First-principles data

| crystal | system | functional | work function [eV] |
|---|---|---|---|
| NbWTe3S | isolated sheet | LDA | 5.25 |